DFT results

Within rev-vdW-DF2//r2SCAN+rVV10, the etch step *ReO3 + *Cl → ReO3Cl(g) (the Re is an adatom, and takes Cl from the terrace) on Re(0001) with a terrace Cl density of 5.7 per nm² (1.05 nm² surface cell) (remark: not checked against measurements; a higher saddle may lie on the way) is found to have an activation energy of 1.42 eV and an overall barrier including desorption (largest rise from any state to a later one) of 3.45 eV. Within RPBE//r2SCAN+rVV10, the ligand transfer F* + SnCl4 → Cl* + SnFCl3, which hands Cl to the added Al atom (originally bonded to 5 F) on AlF₃/α-AlF₃(011̄2) with one AlF₃ unit added (1.92 nm² surface cell) (remark: r2SCAN+rVV10 missed its lab check on barriers; a lower path may exist) is found to have a ΔE‡ relative to the adsorbed state of 0.91 eV, a transition-state energy relative to the separated reactants of 1.08 eV, a reverse barrier from the adsorbed products of 1.04 eV and an overall barrier including desorption (largest rise from any state to a later one) of 1.08 eV. The etch step (*O)SiF3 + F(g) → *O• + SiF4(g) (F• breaking the last Si-O back bond, from the Si side; once the site has reacted with 1 HF) on α-quartz SiO2(0001) with 9.7 F per nm² (1.44 nm² cell) was studied in HSE06-D3(BJ)//r2SCAN+rVV10 with a ωB97M-V cluster correction (remark: r2SCAN+rVV10 missed its lab check on barriers; semilocal DFT tends to lower or remove radicals' barriers), where its ΔE‡ relative to the adsorbed state equals 0.51 eV, its transition-state energy relative to the separated reactants equals 0.49 eV, its reverse barrier from the adsorbed products equals 1.39 eV and its overall barrier including desorption (largest rise from any state to a later one) equals 0.51 eV. The reaction Si-C + HBr → Si-Br + H-C of one molecule with one Si-C bond in a-SiOCN containing 11 at.% H (Si₄₀O₄₀N₁₈C₁₀H₁₄ cell) (at the bond giving the lowest saddle point located) was studied in r2SCAN+rVV10 (remark: barely checked against measurements; the glass is a bond-switching model; probably about 0.2 eV too low, to judge by coupled cluster on molecules), where its ΔE‡ relative to the molecule's lowest minimum beside the bond equals 1.08 eV.